Simulation summary

Within r²SCAN on r²SCAN+rVV10 geometries, an O atom (in C4H8O; bonded to C, and to Si of the surface) of reacted butanal (inserted into a surface Si-Si bond) on Si(100)-(2×1), with one Cl on each dimer atom (coverage 0.85 per nm²) (remark: other products may be lower) is found to have a net Bader charge of the oxygen atom in the ground state of -1.38 e, a Bader charge of O with the core hole (hole charge included) of -0.82 e and an adsorbate Bader electron gain in the core-hole state (overstates charge transfer) of 0.32. H2 adsorbed on a full inhibitor layer of 1,2,4-triazole (bound by triazole + OH* → C2H2N3* + H2O; 3.4 per nm²) on amorphous SiO2 with 4.1 OH/nm² (A = 1.45 nm² per cell) was studied in transition-state theory on optB88-vdW//r²SCAN+rVV10 (remark: r2SCAN+rVV10 missed its lab check on layers' densities and losses; one patch of a glass that a learned potential made; the slab has a lower form), where its log10 of the molecular desorption rate constant in s⁻¹ at 150 °C equals 12.5, its log10 of the molecular desorption rate constant in s⁻¹ at 250 °C equals 12.7, its log10 of the molecular desorption rate constant in s⁻¹ at 350 °C equals 12.7 and its log10 of the molecular desorption rate constant in s⁻¹ at 450 °C equals 12.8. Within transition-state theory on r²SCAN+rVV10, the reaction O-H* + MoCl5 → O-MoCl4* + HCl at a full inhibitor layer of (dimethylamino)trimethylsilane (bound by SiMe3(NMe2) + H* → SiC3H9* + C2H7N; 2.7 per nm²), less one molecule per cell, on amorphous WO3, OH coverage 4.1 nm⁻² (native WOx model) (A = 1.46 nm², P = 10 Pa) (remark: not checked against measurements; a product has no bond to the surface, and might desorb; a surface atom is drawn up, over an unknown barrier; from a constrained structure, not a true saddle; may be too low, as electrons probably enter the slab's coarsely sampled conduction band; one patch of a glass that a learned potential made; with estimated vibrations) is found to have a log10(k_−1/s⁻¹) for the reverse step at 400 °C of 4.9. initially bare wurtzite ZnO(10-10) after substituting 2 Cl for each of 6.0 O per nm² (surface area of 1.34 nm² per cell) was studied in r²SCAN+rVV10, where its number of cleaved back bonds in the supercell equals 0.0. the decomposition of adsorbed CH2CC to adsorbed CH2C and adsorbed atomic carbon over the Mo/N-terminated (001) surface of β-Mo2N was studied in harmonic transition-state theory on RPBE//rev-vdW-DF2, where its log10 of the reverse reaction rate per site in s⁻¹ at unit coverages and 300 °C equals -5.1. Pnma Rh2Si(010) with a flat, clean surface (surface cell area 80 Å²) was studied in LAK + Boltzmann transport (remark: the same calculation in r2SCAN missed its lab check on pure metals), where its complement of the specularity parameter, 1 - p (0 for specular scattering) equals 0.460, its resistivity size-effect coefficient per surface, Δρ × t, thick-film limit, average over current directions equals 11.02 μΩ cm nm, its one surface's contribution to (ρ − ρ0)d in a thick film with current along [100] equals 15.84 μΩ cm nm, its one surface's contribution to (ρ − ρ0)d in a thick film with current along [001] equals 6.18 μΩ cm nm, its unrelaxed 1 − p, with p the Fuchs specularity parameter (0 for specular reflection) equals 0.499 and its Δρ·d per surface, thick-film limit, p = 0 equals 23.96 μΩ cm nm. the reaction W((CH3)3CN)2(CH3NCH2)(N(CH3)2)* → W((CH3)3CN)2(N(CH3)2)* + CH3NCH2* on Si-terminated tetragonal WSi2(112) was studied in harmonic transition-state theory on r²SCAN+rVV10//rev-vdW-DF2 (remark: the same calculation in rev-vdW-DF2 missed its lab check on barriers; the surface itself rearranges; the barrier may be too low, as DFT didn't follow the whole path), where its log10 of the reverse reaction rate per site in s⁻¹ at unit coverages and 300 °C equals 1.3. Within DD-PBE0 on HSE06 geometries, a pair made of an O vacancy defect and an O vacancy defect (Vac_O–Vac_O) in α-aluminum oxide (R-3c, No. 167) (spin-1/2 center with charge +1 and approximate inversion symmetry (Ci)) is found to have a net unpaired spin on all aluminum atoms combined of 0.71 electrons and a net unpaired spin on all oxygen atoms combined of 0.29 electrons. Within CCSD(T)//ωB97X-D3(BJ), the dissociative (e,2e) reaction of gas-phase TaOCl3 leading to neutral TaOCl2 and the Cl⁺ ion (remark: not checked against measurements) is found to have a thermodynamic threshold (T = 0 K) of 17.73 eV. Within r²SCAN+rVV10, the reaction Al* + F* + SiH4(g) → AlH* + SiH3F(g) at a top Al atom (originally bonded to 5 F) on (11-20) face of alpha-AlF3 (surface area of 1.39 nm² per cell) (remark: not checked against measurements) is found to have a reaction energy of ligand uptake of 0.62 eV. Within RPBE-D3//r²SCAN+rVV10, ZnMe2 adsorbed on hydroxylated bixbyite In2O3(111), with 3.4 bridging OH per nm² (undissociated, 0.56 molecules/nm²) (remark: not checked against measurements; at best metastable, as a reacted form is lower in r2SCAN+rVV10) is found to have an E_ads (negative for stable adsorption) of -0.73 eV. a layer of atomic H on the Rh(111) surface (14.2 H atoms/nm²) was studied in BEEF-vdW on rescaled rev-vdW-DF2 geometries (remark: the same calculation in rev-vdW-DF2 missed its lab check on pure metals), where its mean adsorption energy per H atom (H taken from gaseous ½ H2, negative if exothermic) equals -0.28 eV. Interstitial Pd in 3C-SiC (F-43m) (in the lowest form on its migration path) was studied in PBEsol (remark: a rival form or path lies close; not checked against measurements), where its defect relaxation volume for q = 0 equals 17.4 Å3. gaseous HfBr(NMe2)2 (name: bromobis(dimethylamido)hafnium) was studied in binary-encounter-Bethe (BEB) theory on Hartree-Fock orbitals with an ωB97M-V threshold (remark: not checked against measurements; Hartree-Fock's electronic state may differ from DFT's), where its total EI cross section (50 eV) equals 22.7 Å², its total EI cross section (70 eV) equals 23.8 Å², its total EI cross section (100 eV) equals 22.9 Å², its total EI cross section (200 eV) equals 18.0 Å², its total EI cross section (500 eV) equals 10.5 Å² and its total EI cross section (1000 eV) equals 6.33 Å². An O atom (bonded to H and S) of gaseous methanesulfonic acid (MeSO3H) (isolated molecule) was studied in PBEsol ΔSCF on r²SCAN+rVV10 geometries, where its O 1s XPS binding energy on the vacuum scale with single-line experimental calibration equals 540.25 eV and its shift in O 1s core ionisation energy relative to oxygen attached to 2 H in H2O gas equals 0.35 eV. Within ωB97M-V//ωB97X-D3(BJ), the gas-phase dissociation Sc(vinyl)Cl2⁺ (rearranged) → ScCl2⁺ + C2H3 (remark: not checked against measurements) is found to have an energy change on dissociation at 0 K of 1.58 eV.